{"compound": "Ra2SiS4", "space_group": "P21/m", "method": "r²SCANh", "net moment [μB/atom]": 0.00}
{"compound": "WI2Cl2", "space_group": "Cmmm", "method": "r2SCAN", "net moment [μB/atom]": 0.40}
{"compound": "cesium silver oxide (CsAg3O4)", "space_group": "P4/mmm, No. 123", "method": "r2SCAN", "net moment [μB/atom]": 0.00}
{"compound": "Tl2Sn2S3", "space_group": "C2/c", "method": "r²SCAN+rVV10", "net moment [μB/atom]": 0.00}
{"compound": "vanadium cobalt boride (V5CoB12)", "space_group": "P6/mmm, No. 191", "method": "r2SCAN", "net moment [μB/atom]": 0.00}
{"compound": "intermetallic SrTl2", "space_group": "P6_3/mmc, No. 194", "method": "r2SCAN", "net moment [μB/atom]": 0.00}
{"compound": "trirutile-type Li2MoF6", "method": "r²SCAN+U", "remark": "the magnetic order is undecided", "net moment [μB/atom]": 0.22}
{"compound": "NaMnAsO4", "space_group": "R-3, No. 148", "method": "r²SCAN+U", "net moment [μB/atom]": 0.00}
{"compound": "rubidium chromium fluoride (RbCr2F6)", "space_group": "Fm-3m, No. 225", "method": "r2SCAN", "net moment [μB/atom]": 0.78}
{"compound": "intermetallic CrBe2", "space_group": "P6_3/mmc, No. 194", "method": "PBE", "net moment [μB/atom]": 0.00}
{"compound": "CrZrOF5", "space_group": "P1", "method": "r²SCAN+U", "net moment [μB/atom]": 0.00}
{"compound": "sodium lanthanum iron chloride (Na2La2Fe2Cl3)", "space_group": "P-3m1, No. 164", "method": "r2SCAN", "net moment [μB/atom]": 0.00}
{"compound": "LiBSe2", "space_group": "I-42d, No. 122", "method": "HSE06", "net moment [μB/atom]": 0.00}
{"compound": "barium iron ruthenium oxide (Ba3Fe2RuO9)", "space_group": "P-3m1, No. 164", "method": "r2SCAN", "net moment [μB/atom]": 0.27}
{"compound": "elpasolite Cs2NaScF6", "space_group": "Fm-3m", "method": "r²SCAN+rVV10", "net moment [μB/atom]": 0.00}
{"compound": "titanium bromide (TiBr2)", "space_group": "Fd-3m, No. 227", "method": "r²SCAN+U+rVV10", "net moment [μB/atom]": 0.00}
{"compound": "mercury indium telluride (HgIn2Te2)", "space_group": "C2/m, No. 12", "method": "r²SCAN+rVV10", "net moment [μB/atom]": 0.00}
{"compound": "cesium palladium chloride (Cs2PdCl4)", "space_group": "C2/m, No. 12", "method": "HSEsol", "net moment [μB/atom]": 0.00}
{"compound": "calcium nickel chromium oxide (CaNiCr2O6)", "space_group": "C2/c, No. 15", "method": "PBE", "net moment [μB/atom]": 0.20}
{"compound": "intermetallic NdDyMg2", "space_group": "P4/mmm, No. 123", "method": "r2SCAN", "remark": "4f moments left out", "net moment [μB/atom]": 0.00}
{"compound": "manganese chromium vanadium sulfide (MnCr4VS8)", "space_group": "C2/m, No. 12", "method": "r2SCAN", "net moment [μB/atom]": 0.00}
{"compound": "ilmenite-type TiSnO3", "space_group": "R-3, No. 148", "method": "r²SCANh", "net moment [μB/atom]": 0.00}
{"compound": "Y2Cu3O6", "space_group": "C2/m", "method": "r2SCAN", "net moment [μB/atom]": 0.00}
{"compound": "lithium nitride (LiN3)", "space_group": "R-3m, No. 166", "method": "r2SCAN", "net moment [μB/atom]": 0.00}